rock-salt aluminum nitride(001), 6.1 Å thick by HSE -> ionization energy 5.66 eV; vs measured: AlN (P63mc): ionisation energy = 9.5 eV (air-exposed epitaxial film, unchanged after sputter and anneal, synchrotron ARUPS)
orthorhombic ReAl6 (space group Cmcm, #63), Sn on the Al site (Sn_Al) (site 2 of 3), 1-in-24 replacement by PET-MAD-S 1.6 (machine-learned potential) -> substitution energy 1.00 eV
3C-SiC (space group F-43m), (110) surface, 10.8 Å film, hydrogen-capped by WC -> ionization energy 5.10 eV
LiAuF6 (space group R-3), (10-10) surface, 4.3 Å film by PET-OMAD-S (machine-learned potential) -> surface energy 0.48 J/m²
orthorhombic CoCuAl2(100) (space group Pmn21, #31), 4.1 Å thick by GGA-PBEsol -> density of states within about 0.2 eV of the Fermi level 0.638 states/eV per atom
orthorhombic Ga3PAs2(100) (space group Imm2, #44), 7.9 Å thick by GGA-PBE -> theoretical band gap 1.07 eV
BiSb3Se4Te2, sheet by GGA-PBE -> ionization energy 5.59 eV
trigonal Ga2AlSb3(11-20) (space group P3m1, #156), 4.4 Å thick by PW91 (remark: doubtful: it includes the strain energy of another functional's geometry) -> surface energy 0.42 J/m²